Relaxed structures from a DFT study of Fe on B's site at the As core of the 30° Shockley partial in BAs (F-43m)

They can include metastable forms and reference structures, such as a clean host or a free molecule. Learned potentials proposed many of the starting structures, and made any amorphous part.

The defect in the dipole's cell (As288B287Fe, net moment 3 μB), relaxed in r2SCAN:
576
Lattice="18.0959 -16.6167 0.8433 17.1672 16.6167 -0.6945 0 0 13.5337" pbc="T T T"
As 10.557 7.952 -0.263
As 22.32 7.934 -0.153
B 12.532 8.637 -0.167
B 24.26 8.634 -0.22
B 14.587 3.108 -0.059
As 14.534 5.179 -0.114
As 20.401 5.176 -0.096
B 16.487 5.864 -0.093
B 22.339 5.873 -0.141
As 16.465 7.933 -0.106
B 18.418 8.615 -0.104
As 12.546 10.72 -0.147
As 18.417 10.68 -0.082
B 14.523 11.397 -0.086
B 20.364 11.356 -0.106
As 20.38 13.413 -0.057
As 18.512 2.413 -0.022
B 20.447 3.109 -0.048
As 14.568 13.472 -0.017
B 16.542 14.164 0.006
As 10.945 -0.379 0.107
B 12.828 0.338 0.055
B 18.596 0.342 0.065
B 10.947 -2.469 0.233
B 22.656 -2.406 0.225
As 24.712 -5.852 0.384
B 9.057 -5.314 0.381
As 9.061 -3.297 0.357
As 26.687 -3.016 0.422
As 7.092 -5.941 0.484
B 26.684 -5.128 0.474
B 5.149 -2.564 0.533
As 5.192 -0.527 0.603
B 28.707 -2.373 0.775
B 3.35 0.317 0.822
As 34.765 -0.359 0.974
B 32.852 0.353 1.021
As 3.568 2.401 1.031
B 5.579 3.063 1.133
As 28.852 -0.294 1.156
As 5.611 5.175 1.185
B 29.115 3.185 1.295
As 29.141 5.234 1.32
B 7.598 5.858 1.334
B 25.254 5.912 1.439
As 25.242 7.959 1.443
B 9.573 8.667 1.394
As 9.664 2.375 1.51
As 27.182 2.522 1.485
As 11.577 5.182 1.499
As 23.324 5.193 1.537
As 13.522 7.949 1.541
As 8.172 -0.562 1.557
As 21.437 2.421 1.644
B 11.619 3.102 1.565
B 23.362 3.127 1.581
As 17.474 5.174 1.609
B 13.539 5.872 1.558
B 19.42 5.863 1.597
As 19.398 7.93 1.584
B 15.486 8.63 1.582
B 21.345 8.618 1.552
As 15.494 10.705 1.607
As 21.341 10.68 1.568
B 17.456 11.388 1.622
B 21.534 0.349 1.727
As 15.58 2.414 1.66
B 17.524 3.105 1.658
As 17.493 13.462 1.685
B 19.452 14.148 1.671
As 13.754 -0.358 1.793
As 19.603 -0.349 1.759
As 25.398 -0.294 1.752
B 9.956 0.316 1.759
B 15.683 0.343 1.766
As 15.793 -14.174 1.858
B 17.753 -13.477 1.853
As 17.801 -11.404 1.913
B 19.765 -10.717 1.936
B 15.868 -7.944 1.946
As 15.852 -5.876 1.93
B 17.799 -5.184 1.922
As 11.914 -3.14 1.933
As 17.754 -3.113 1.87
B 13.84 -2.43 1.876
B 19.698 -2.42 1.869
B 13.916 -10.698 1.958
As 13.921 -8.635 1.973
As 19.783 -8.64 1.956
B 21.747 -7.95 2.001
As 21.739 -5.871 1.978
B 11.947 -5.208 1.979
B 23.702 -5.172 2.04
As 23.668 -3.092 1.967
B 8.075 -2.561 2.028
B 25.62 -2.356 2.022
As 25.7 -8.657 2.146
B 10.025 -7.98 2.07
As 10.017 -5.931 2.071
As 27.68 -5.85 2.21
B 6.118 -5.247 2.2
As 6.123 -3.188 2.223
B 27.167 0.57 2.172
B 29.667 -5.19 2.377
Fe 6.31 0.426 2.392
As 29.705 -3.111 2.451
B 31.709 -2.439 2.527
As 2.378 -0.373 2.509
B 0.462 0.344 2.551
As 31.9 -0.354 2.697
B 30.025 0.35 2.776
As 30.081 2.453 2.927
As 6.659 2.597 2.946
B 28.17 5.922 3.032
B 8.664 3.118 3.135
B 26.209 3.287 3.136
As 8.628 5.198 3.075
As 26.209 5.29 3.127
As 10.572 7.977 3.123
B 10.588 5.893 3.159
B 22.346 5.873 3.241
As 22.323 7.935 3.23
B 24.267 8.629 3.163
B 12.541 8.653 3.219
As 12.549 10.733 3.241
As 12.625 2.408 3.306
As 24.327 2.458 3.276
B 14.579 3.105 3.328
B 20.454 3.107 3.334
As 14.53 5.179 3.271
As 20.406 5.176 3.287
B 16.486 5.865 3.291
As 16.466 7.937 3.278
B 18.421 8.622 3.28
As 18.425 10.693 3.302
B 14.523 11.404 3.303
B 20.377 11.378 3.28
As 20.402 13.449 3.337
B 18.617 0.343 3.443
B 24.362 0.368 3.39
As 18.519 2.414 3.36
As 14.564 13.478 3.374
B 16.536 14.167 3.397
As 18.706 -14.182 3.534
B 16.764 -2.422 3.548
As 10.805 -0.388 3.529
As 16.685 -0.35 3.462
As 22.478 -0.337 3.458
B 12.74 0.337 3.47
B 14.849 -13.464 3.576
B 20.686 -13.49 3.566
As 14.882 -11.396 3.629
As 20.74 -11.411 3.628
B 16.833 -10.707 3.613
As 16.845 -8.636 3.633
B 18.799 -7.947 3.641
As 18.786 -5.875 3.625
B 14.871 -5.188 3.62
B 20.74 -5.185 3.648
As 14.829 -3.12 3.571
As 20.696 -3.113 3.588
B 10.925 -2.453 3.625
B 22.642 -2.406 3.611
B 22.716 -10.726 3.701
As 11.006 -8.65 3.737
As 22.737 -8.638 3.709
B 12.946 -7.949 3.675
As 12.932 -5.887 3.661
B 24.711 -7.949 3.804
As 24.715 -5.852 3.766
B 9.025 -5.228 3.771
As 9.007 -3.154 3.753
As 26.703 -3.029 3.8
As 7.089 -5.929 3.868
B 26.691 -5.134 3.854
B 5.179 -2.481 3.982
B 27.228 0.566 3.996
B 28.736 -2.39 4.137
As 5.202 -0.392 4.23
B 3.328 0.347 4.244
As 34.743 -0.356 4.386
As 28.985 -0.317 4.416
B 32.823 0.352 4.433
As 3.559 2.44 4.413
B 5.552 3.189 4.546
B 29.135 3.193 4.644
As 5.595 5.244 4.588
As 27.214 2.514 4.715
As 29.148 5.237 4.692
B 7.597 5.876 4.72
B 25.252 5.915 4.85
As 25.241 7.962 4.844
B 9.574 8.674 4.782
As 9.647 2.382 4.907
As 11.573 5.179 4.888
As 23.322 5.195 4.929
B 13.537 5.869 4.945
As 13.522 7.948 4.925
B 21.343 8.617 4.934
As 25.525 -0.279 5.011
As 15.583 2.414 5.04
As 21.433 2.421 5.036
B 11.614 3.095 4.96
B 17.526 3.105 5.039
B 23.356 3.129 4.971
As 17.475 5.175 4.991
B 19.421 5.863 4.978
As 19.397 7.93 4.966
B 15.487 8.629 4.966
As 15.496 10.704 4.99
As 21.338 10.679 4.954
B 17.458 11.39 5.006
B 15.69 0.342 5.134
B 21.515 0.349 5.136
As 17.495 13.463 5.068
B 19.449 14.162 5.058
As 15.785 -14.173 5.249
B 17.746 -13.474 5.241
As 13.766 -0.358 5.156
As 19.592 -0.349 5.161
B 9.786 0.315 5.22
As 17.798 -11.402 5.297
B 13.92 -10.695 5.336
B 19.762 -10.712 5.319
As 19.782 -8.636 5.339
B 15.869 -7.943 5.328
As 15.853 -5.876 5.314
B 17.798 -5.185 5.306
As 11.916 -3.141 5.309
As 17.753 -3.114 5.255
As 23.681 -3.079 5.344
B 13.842 -2.43 5.253
B 19.695 -2.421 5.256
As 13.924 -8.634 5.355
B 10.025 -7.978 5.44
B 21.747 -7.945 5.386
As 10.017 -5.928 5.431
As 21.743 -5.865 5.361
B 11.948 -5.209 5.356
B 23.709 -5.164 5.421
B 25.646 -2.343 5.386
As 25.703 -8.645 5.535
B 8.035 -2.55 5.516
As 27.678 -5.844 5.599
B 6.112 -5.259 5.588
As 6.11 -3.206 5.635
B 29.661 -5.182 5.768
As 29.693 -3.098 5.848
B 31.689 -2.431 5.919
As 8.011 -0.542 5.882
As 2.354 -0.359 5.902
B 0.458 0.354 5.941
B 6.199 0.351 5.896
As 31.801 -0.34 6.113
B 29.853 0.384 6.199
As 6.528 2.411 6.211
As 30.032 2.466 6.317
B 28.177 5.909 6.411
B 8.576 3.043 6.5
B 26.271 3.115 6.507
As 8.581 5.151 6.459
As 26.245 5.198 6.502
B 10.56 5.86 6.543
As 10.558 7.957 6.506
B 24.26 8.635 6.544
B 22.34 5.874 6.624
As 22.32 7.934 6.613
B 12.533 8.639 6.601
As 12.546 10.723 6.622
B 24.513 0.38 6.738
As 12.64 2.408 6.687
As 18.513 2.413 6.745
As 24.35 2.44 6.651
B 14.587 3.108 6.711
B 20.447 3.109 6.718
As 14.534 5.18 6.655
As 20.401 5.176 6.671
B 16.489 5.866 6.675
As 16.468 7.938 6.662
B 18.423 8.623 6.664
As 18.425 10.694 6.687
B 14.523 11.399 6.682
B 20.377 11.381 6.664
As 20.397 13.453 6.721
As 16.667 -0.352 6.848
As 22.56 -0.337 6.818
B 12.798 0.336 6.831
B 18.596 0.341 6.83
As 14.566 13.474 6.751
B 16.538 14.167 6.776
As 18.706 -14.172 6.918
B 20.683 -13.468 6.949
B 16.759 -2.424 6.932
As 10.899 -0.381 6.895
B 14.826 -13.47 6.964
As 14.874 -11.399 7.014
As 20.736 -11.395 7.016
B 16.828 -10.709 6.998
As 16.844 -8.637 7.017
B 18.799 -7.947 7.026
As 12.928 -5.89 7.043
As 18.788 -5.874 7.008
B 14.867 -5.19 7.003
B 20.744 -5.181 7.032
As 14.824 -3.121 6.954
As 20.703 -3.108 6.969
B 10.938 -2.467 7.003
B 22.657 -2.407 6.991
B 22.707 -10.693 7.1
As 11.001 -8.652 7.117
As 22.732 -8.62 7.104
B 12.944 -7.953 7.057
B 9.052 -5.299 7.149
As 9.049 -3.276 7.136
B 24.71 -7.941 7.192
As 7.091 -5.938 7.25
As 24.712 -5.846 7.153
B 26.685 -5.125 7.242
As 26.688 -3.013 7.19
B 5.171 -2.472 7.365
B 28.707 -2.372 7.543
As 5.213 -0.37 7.537
B 3.328 0.354 7.612
As 34.747 -0.354 7.754
B 32.84 0.355 7.795
As 3.543 2.438 7.794
As 28.852 -0.293 7.923
B 5.549 3.12 7.887
As 5.596 5.2 7.95
B 29.115 3.185 8.061
As 29.141 5.233 8.086
B 7.584 5.862 8.102
B 25.255 5.908 8.202
As 25.244 7.953 8.204
B 9.569 8.666 8.163
As 9.654 2.368 8.273
As 27.182 2.522 8.252
B 11.615 3.094 8.333
B 23.362 3.126 8.346
As 11.57 5.174 8.267
As 23.324 5.191 8.302
B 13.535 5.868 8.327
As 13.52 7.946 8.309
B 15.485 8.63 8.349
B 21.345 8.617 8.317
As 21.342 10.678 8.334
As 15.582 2.413 8.426
As 21.437 2.42 8.41
B 17.525 3.104 8.424
As 17.475 5.174 8.376
B 19.421 5.863 8.363
As 19.398 7.93 8.35
As 15.494 10.705 8.374
B 17.456 11.391 8.39
B 19.45 14.159 8.442
As 8.09 -0.564 8.498
As 19.604 -0.349 8.524
As 25.397 -0.293 8.519
B 15.684 0.341 8.528
B 21.535 0.349 8.493
As 17.493 13.465 8.453
As 15.788 -14.171 8.627
B 17.747 -13.47 8.623
As 17.755 -3.115 8.636
B 13.841 -2.433 8.64
B 19.699 -2.421 8.636
As 13.755 -0.36 8.554
B 9.905 0.313 8.557
As 17.797 -11.399 8.682
B 13.916 -10.698 8.724
B 19.76 -10.708 8.707
As 13.922 -8.636 8.738
As 19.78 -8.634 8.726
B 15.868 -7.945 8.712
As 15.853 -5.877 8.696
As 21.737 -5.864 8.75
B 11.949 -5.212 8.743
B 17.799 -5.185 8.689
As 11.916 -3.144 8.697
As 23.668 -3.09 8.735
B 10.027 -7.985 8.831
B 21.742 -7.939 8.776
As 10.02 -5.938 8.83
B 23.701 -5.169 8.809
B 8.069 -2.573 8.821
B 25.62 -2.355 8.79
As 25.698 -8.655 8.917
B 27.166 0.571 8.94
As 27.679 -5.851 8.979
B 6.12 -5.262 8.966
As 6.129 -3.21 8.998
B 29.664 -5.191 9.145
As 29.703 -3.111 9.219
B 6.345 0.314 9.181
B 31.705 -2.439 9.295
As 2.369 -0.363 9.28
B 0.453 0.35 9.326
As 31.892 -0.354 9.468
B 30.02 0.351 9.547
As 6.559 2.381 9.562
As 30.08 2.454 9.696
As 8.583 5.139 9.835
B 28.171 5.921 9.798
B 8.584 3.028 9.871
B 26.209 3.286 9.903
As 26.209 5.289 9.894
B 10.559 5.855 9.924
As 10.556 7.954 9.889
B 24.271 8.614 9.924
As 24.327 2.458 10.043
As 14.53 5.176 10.038
B 22.346 5.869 10.006
As 16.466 7.936 10.044
As 22.324 7.929 9.994
B 12.53 8.639 9.986
B 18.422 8.622 10.046
As 12.543 10.724 10.008
B 20.381 11.377 10.044
As 12.627 2.402 10.07
As 18.52 2.413 10.127
B 14.58 3.103 10.094
B 20.454 3.106 10.1
As 20.406 5.174 10.053
B 16.486 5.864 10.058
As 18.426 10.692 10.068
B 14.518 11.399 10.069
As 20.412 13.448 10.097
As 14.559 13.475 10.14
As 16.689 -0.352 10.225
As 22.477 -0.336 10.225
B 12.754 0.332 10.23
B 18.619 0.342 10.208
B 24.361 0.369 10.157
B 16.532 14.165 10.162
As 18.7 -14.176 10.303
B 14.848 -13.463 10.346
B 20.678 -13.478 10.336
As 14.831 -3.122 10.336
B 16.766 -2.423 10.314
As 10.827 -0.394 10.291
As 14.881 -11.395 10.398
As 20.735 -11.405 10.399
B 16.832 -10.705 10.383
As 16.844 -8.635 10.403
B 12.947 -7.951 10.441
B 18.798 -7.946 10.412
As 12.934 -5.89 10.426
As 18.785 -5.874 10.394
B 14.872 -5.19 10.386
B 20.739 -5.182 10.419
As 20.695 -3.111 10.357
B 10.931 -2.463 10.389
B 22.642 -2.405 10.379
B 22.712 -10.723 10.471
As 11.007 -8.653 10.501
As 22.735 -8.638 10.482
As 24.714 -5.853 10.535
B 9.035 -5.255 10.532
As 9.022 -3.193 10.52
B 24.709 -7.95 10.574
As 7.096 -5.953 10.627
B 26.689 -5.135 10.622
As 26.701 -3.03 10.567
B 5.203 -2.493 10.732
As 5.336 -0.405 10.843
B 27.226 0.566 10.765
B 28.734 -2.39 10.905
B 3.408 0.332 10.955
As 34.738 -0.358 11.152
As 28.981 -0.317 11.185
B 32.819 0.352 11.202
As 3.563 2.419 11.167
B 5.565 3.091 11.257
As 5.605 5.178 11.325
B 29.134 3.194 11.413
As 27.213 2.515 11.483
As 29.146 5.239 11.461
B 7.588 5.851 11.482
B 9.568 8.663 11.547
B 25.253 5.913 11.618
As 25.242 7.958 11.611
As 9.633 2.352 11.658
B 11.604 3.084 11.716
B 23.356 3.129 11.739
As 11.565 5.166 11.65
As 23.321 5.194 11.696
B 13.532 5.863 11.709
B 19.42 5.86 11.744
As 13.518 7.941 11.691
As 19.396 7.925 11.732
B 15.484 8.625 11.732
B 21.342 8.609 11.698
As 21.337 10.666 11.716
As 25.523 -0.279 11.779
As 15.585 2.413 11.805
As 21.433 2.421 11.803
B 17.527 3.104 11.805
As 17.475 5.173 11.757
As 15.494 10.699 11.755
B 17.457 11.385 11.77
As 17.494 13.458 11.829
B 19.451 14.147 11.813
As 13.782 -0.359 11.915
As 19.591 -0.349 11.929
B 15.701 0.342 11.896
B 21.514 0.349 11.903
As 15.785 -14.173 12.018
B 17.748 -13.475 12.012
As 17.752 -3.114 12.023
B 13.848 -2.432 12.018
B 19.695 -2.42 12.024
B 9.831 0.295 11.971
As 17.798 -11.403 12.067
B 13.919 -10.694 12.105
B 19.763 -10.715 12.091
As 13.923 -8.633 12.123
As 19.782 -8.638 12.11
B 15.868 -7.943 12.097
As 15.852 -5.876 12.082
As 21.743 -5.867 12.131
B 11.952 -5.213 12.122
B 17.797 -5.184 12.075
As 11.924 -3.146 12.074
As 23.681 -3.08 12.112
B 10.028 -7.987 12.207
B 21.748 -7.949 12.156
As 10.023 -5.941 12.197
B 23.708 -5.164 12.189
B 25.645 -2.343 12.153
As 25.698 -8.663 12.298
B 6.119 -5.291 12.34
B 8.055 -2.601 12.264
As 27.675 -5.851 12.364
As 6.124 -3.257 12.371
B 29.658 -5.186 12.534
As 29.691 -3.101 12.614
As 8.073 -0.595 12.588
As 2.395 -0.377 12.629
B 6.25 0.288 12.568
B 31.688 -2.433 12.686
B 0.483 0.346 12.686
As 31.801 -0.342 12.88
B 29.853 0.384 12.967
As 6.544 2.355 12.961
As 30.031 2.466 13.085
As 8.581 5.134 13.22
B 28.176 5.91 13.181
B 8.58 3.021 13.262
B 26.27 3.117 13.276
As 26.244 5.199 13.272
B 10.559 5.853 13.307
As 12.64 2.408 13.449
As 24.349 2.441 13.419
B 24.512 0.381 13.505
As 16.667 -0.351 13.616
As 22.559 -0.337 13.586
As 18.717 -14.182 13.682
B 14.826 -13.47 13.732
B 20.699 -13.493 13.718
As 14.824 -3.12 13.723
As 20.702 -3.107 13.737
B 16.759 -2.423 13.7
As 14.873 -11.399 13.782
As 20.744 -11.416 13.781
B 16.828 -10.71 13.766
B 22.72 -10.737 13.85
As 16.843 -8.637 13.785
B 12.943 -7.953 13.826
B 18.799 -7.947 13.794
As 12.927 -5.889 13.813
As 18.788 -5.874 13.776
B 14.866 -5.189 13.772
B 20.743 -5.182 13.799
As 11.001 -8.652 13.888
As 22.74 -8.646 13.864
B 24.711 -7.951 13.955
